Computed values

According to r²SCAN ΔSCF on r²SCAN+rVV10 geometries, a Mo atom (in C5MoO5; bonded to 4 C and O, and to 2 Pd of the surface) of reacted Mo(CO)6 (split into C5MoO5 (on Pd) and CO (on Pd)) on pristine Pd(111) (surface coverage 0.95 nm⁻²) (remark: its lab check passed, but had no case like this; its calibration, in a metal, may not carry over; other products may be lower; less sure for a transition metal in a compound) has a Mo 3d5/2 core-level binding energy (CLBE, Fermi-level reference, aligned to one measured peak) of 227.65 eV.
At the HSE06 ΔSCF on r²SCAN+rVV10 geometries level, a Mo atom (bonded to O and 4 Cl, and to 2 O of the surface) of intact adsorbed MoOCl4 on hydroxylated monoclinic ZrO2(-111), with 4.5 bridging OH per nm² (coverage 0.75 per nm²) (remark: its lab check passed, but had no case like this; its calibration, in a metal, may not carry over; a bond of the surface opens; less sure, as electrons probably drifted into a level that the hole pulls down; functionals disagree widely; less sure for a transition metal in a compound) shows a Mo 3d5/2 BE (vs. E$_{vac}$ of the adsorbate-free surface, one-point calibration to experiment) of 238.31 eV.
At the RPBE ΔSCF on r²SCAN+rVV10 geometries level, a surface Mo atom (bonded to 2 H and 10 Mo; level with the adsorbate-free surface's top heavy atom) beside reacted SiH3 (split into SiH (on Mo) and 2 × H (on Mo)) on pristine Mo(110) (surface coverage 0.89 nm⁻²) (remark: its lab check passed, but had no case like this; other products may be lower) shows a Mo 3d5/2 core-level binding energy (CLBE, Fermi-level reference, aligned to one measured peak) of 227.81 eV and a XPS chemical shift of Mo 3d5/2 from the substrate component of -0.09 eV.
According to HSE06 ΔSCF on r²SCAN+rVV10 geometries, a Mo atom (in C12H31MoN4; bonded to 4 N, and to O of the surface) of reacted Mo(NtBu)2(NMe2)2 (turned into C12H31MoN4 (with H from the slab, on O)) on OH/H-terminated Si(100)-(2×1) (one of each per dimer, all OH on the same side of the dimer row) (surface coverage 0.42 nm⁻²) (remark: its lab check passed, but had no case like this; the surface is metastable, as it has a lower form; its calibration, in a metal, may not carry over; other products may be lower; less sure, as electrons probably drifted into a level that the hole pulls down; less sure for a transition metal in a compound) has a Mo 3d5/2 BE (vs. E$_{vac}$ of the adsorbate-free surface, one-point calibration to experiment) of 235.64 eV.
At the r²SCAN ΔSCF on r²SCAN+rVV10 geometries level, a Mo atom (bonded to 6 F) of intact adsorbed MoF6 on clean CoSi$_{2}$(111) surface with Si–Co–Si trilayer termination (surface coverage 0.91 nm⁻²) (remark: its lab check passed, but had no case like this; partly dissociated, with a bond stretched by over 18%; its calibration, in a metal, may not carry over; at best metastable, as a reacted form is lower; about the mean of a spin-split line; less sure for a transition metal in a compound) shows a Mo 3d5/2 core-level binding energy (CLBE, Fermi-level reference, aligned to one measured peak) of 229.25 eV.
At the r²SCAN ΔSCF on r²SCAN+rVV10 geometries level, a Mo atom (in C6MoO5; bonded to 6 C) of reacted Mo(CO)6 (split into C6MoO5 (on Si and Ti) and O (on Si and Ti)) on clean C54 TiSi$_{2}$(001) surface (surface coverage 0.64 nm⁻²) (remark: its lab check passed, but had no case like this; the thin slab distorts; the surface is metastable, as it has a lower form; its calibration, in a metal, may not carry over; other products may be lower; less sure for a transition metal in a compound) shows a Mo 3d5/2 core-level binding energy (CLBE, Fermi-level reference, aligned to one measured peak) of 228.27 eV.
At the PBEsol ΔSCF on r²SCAN+rVV10 geometries level, a Mo atom (bonded to 2 O and 2 Cl, and to 2 O of the surface) of intact adsorbed MoO2Cl2 on hydroxyl-covered hexagonal La$_{2}$O$_{3}$(0001) bearing 10.0 OH groups per square nanometer (surface coverage 0.83 nm⁻²) (remark: its lab check passed, but had no case like this; one of several forms of this termination; the surface is metastable, as it has a lower form; partly dissociated, with a bond stretched by over 18%; its calibration, in a metal, may not carry over; a bond of the surface opens; a little less sure, as it converged slowly; less sure for a transition metal in a compound) shows a Mo 3d5/2 BE (vs. E$_{vac}$ of the adsorbate-free surface, one-point calibration to experiment) of 235.44 eV.